Simulation summary

SrMg2Pt (R3m), In substituting for Mg (site 2 of 2), 6.25% In by HSE06 hybrid DFT → mean density of states in a window of roughly ±0.4 eV centred on E_F 0.474 states/eV per atom
Mn (Cmcm), neutral H_i defect, 24-atom cell by HSE12s → mean density of states in a window of roughly ±0.4 eV centred on E_F 0.679 states/eV per atom
Ca3Au4Ge2 (C2/m) by DFT (PBEsol) → mean density of states in a window of roughly ±0.4 eV centred on E_F 0.430 states/eV per atom
TaMo3Se6Te2 (P1), Br_Te defect (next to 1 Mo and 2 Ta), 1 in 4 by rVV10 → mean density of states in a window of roughly ±0.4 eV centred on E_F 0.269 states/eV per atom
Fe2Co5Ni3 (P3m1), Pt substituting for Co (site 5 of 5), 20% Pt by rMS-RPBEl → mean density of states in a window of roughly ±0.4 eV centred on E_F 1.037 states/eV per atom, degree of spin polarisation around E_F -66.11 %, total spin magnetic moment of the cell 14.53 μB, highest spin magnetic moment among all atomic sites 2.641 μB
TaZn3 (P4/mmm), Cu substituting for Zn (next to 4 Ta and 8 Zn), 1 in 24 by DFT (PBEsol) → mean density of states in a window of roughly ±0.4 eV centred on E_F 0.254 states/eV per atom
Ti2TaNbC2 (P3m1) by HSE06 hybrid DFT → mean density of states in a window of roughly ±0.4 eV centred on E_F 0.513 states/eV per atom
B2 RuAl, Bi substituting for Al, 1 in 16 by r2SCAN+SOC → mean density of states in a window of roughly ±0.4 eV centred on E_F 0.693 states/eV per atom